DFT results

formula & space group & system & method & remark & result & measured \\
\hline
Zn₂Hg₂S₃Se & Pmm2 & - & PET-MAD-S 1.6 (machine-learned potential) & - & Debye temperature from elastic constants 214.6 K & - \\
HfMoN₂ & P6̄m2 & - & DFT-PBE & - & density of electronic states g(E) within roughly 0.4 eV on either side of the Fermi level 0.290 states/eV per atom & - \\
ordered Si₀.₅Ge₀.₅O₂ (110) & I4₁md & d_slab = 6.5 Å & SevenNet-0 (machine-learned potential) & - & E_surf 0.82 J m⁻² & - \\
ScTaB₂ (100) & Pmn2₁ & d_slab = 6.3 Å & PET-OMat-S (machine-learned potential) & - & E_surf 2.63 J m⁻² & - \\
Hf2ZrSeS5 & - & sheet & DFT-PBEsol & - & valence band maximum below the vacuum level 6.14 eV & - \\
ZrMoSe2Te2 & Pm & - & rSCAN & - & density of electronic states g(E) within roughly 0.4 eV on either side of the Fermi level 0.484 states/eV per atom & - \\
molybdenum phosphide (112̄0) & P6̄m2 & d_slab = 6.5 Å & optB88-vdW & - & work function Φ 4.80 eV & - \\
BiSbSe₃ & R3m & 2D sheet, 2-layer-thick film & DFT-PBE & doubtful & conduction band minimum below the vacuum level 5.04 eV & - \\
CoPd (100) & Pmmn & d_slab = 9.2 Å & DFT-PBEsol & - & work function Φ 4.52 eV & - \\
ordered In₀.₅Ga₀.₅S & R3m & - & r2SCAN+D3(BJ) & - & calculated minimum direct band gap 1.486 eV & - \\
Tl₃AsSeS₂ & Cm & - & DFT-PBE & - & formation energy per atom -0.32 eV/atom & - \\
Ga₂AlPSb₂ & P3m1 & neutral Sb vacancy (next to 4 Ga), 24-atom supercell, elemental reference states & PW91 & doubtful: it includes the strain energy of another functional's geometry & energy of formation 2.34 eV & - \\
In2CTe & R3m & (11-20) surface, 5.9 Å film & DFT-PBEsol & - & mean NN distance 2.325 Å; distance between the top and bottom atomic planes of the slab 4.730 Å; minimum interatomic distance 2.113 Å & - \\
CoNiSi₄ (112̄0) & R3̄m & d_slab = 3.8 Å & DFT-PBEsol & - & work function Φ 4.73 eV & - \\
In₄AlGa₃O₁₂ & R3 & - & DFT-PBE & - & ρ 6.431 g/cm3; mean NN distance 2.024 Å; length of lattice vector a 5.317 Å; unit-cell parameter c 28.07 Å; average bond length from Al to its 6 closest atoms 1.975 Å; average bond length from Ga to its 6 closest atoms 2.054 Å & - \\
GeC & Cm & Sb substituting for Ge (site 5 of 5), 1 in 15 & DFT-r2SCAN & doubtful & total spin moment per cell 0.139 μB; max. atomic spin moment m_s 0.008 μB & - \\
Ti₄Mo₂AlSn & R3̄m & neutral Ti antisite on the Sn site, 32-atom supercell & WC & - & density of electronic states g(E) within roughly 0.4 eV on either side of the Fermi level 0.850 states/eV per atom & - \\
Ga₂BSbAs₂ (112̄0) & P3m1 & d_slab = 5.8 Å & r2SCAN+D3(BJ)-ATM & - & conduction band minimum below the vacuum level 4.90 eV & - \\
GeBiSbTe₄ & R3m & neutral Te antisite on the Sb site, 28-atom supercell, elemental reference states & PET-OMAD-S (machine-learned potential) & doubtful: it includes the strain energy of another functional's geometry & energy of formation 0.67 eV & - \\
zircon-type bismuth vanadate (110) & - & d_slab = 7.7 Å & PW91 & doubtful: it includes the strain energy of another functional's geometry & E_surf 0.54 J m⁻² & - \\
chlorargyrite (silver chloride) & - & (001) slab, d_slab = 5.6 Å & DFT-PBE & - & valence band maximum below the vacuum level 5.83 eV & AgCl (Fm-3m): ionisation energy = 7.55 eV (UPS) \\
cesium strontium chloride (110) & Cmcm & d_slab = 4.1 Å & PBE+D3 & - & conduction band minimum below the vacuum level 1.62 eV & - \\
Ga₂AlAsSb₂ & P3m1 & neutral Sb vacancy (next to 3 Al and 1 Ga), 24-atom supercell & DFT-PBEsol & - & calculated HOMO-LUMO gap 0.000 eV & - \\
CoNiCuSn & P2₁/m & - & MACE-MPA-0 (machine-learned potential) & - & bulk modulus K 146 GPa & - \\
magnesium selenate & Cmcm & - & HSE03 & - & calculated widest gap in the density of states around E_F 4.709 eV; calculated HOMO-LUMO gap 4.709 eV & - \\
cadmium germanium nitride & P3m1 & +1% biaxial strain in the (0001) plane, indexed on the ordered cell & DFT-PBE & doubtful & density of electronic states g(E) within roughly 0.4 eV on either side of the Fermi level 0.135 states/eV per atom & - \\
β-germanium nitride (0001) & P6₃/m & d_slab = 4.7 Å & DFT-PBE & - & valence band maximum below the vacuum level 6.11 eV & - \\
Li4Mg & C2/m & (100) surface, 20.5 Å film & DFT-PBEsol & - & density of electronic states g(E) within roughly 0.2 eV on either side of the Fermi level 0.539 states/eV per atom & - \\
Cu2AsBr & P3m1 & (11-20) surface, 7.1 Å film & RPBE & doubtful: it includes the strain energy of another functional's geometry & E_surf -0.03 J m⁻² & - \\
zinc-blende GaBi & F-43m & (110) surface, 11.4 Å film & PET-MAD-S 1.6 (machine-learned potential) & - & E_surf 0.42 J m⁻² & - \\
zinc-blende cadmium sulfide (110) & F4̄3m & d_slab = 14.5 Å & PBE+D3 & - & calculated minimum direct band gap 1.447 eV & bulk CdS (sphalerite, F-43m): band gap = 2.42 eV (298 K) \\
Ag₂Bi₂SeS₃ & R3̄m & - & PET-OMat-S (machine-learned potential) & - & bulk modulus K 57 GPa & - \\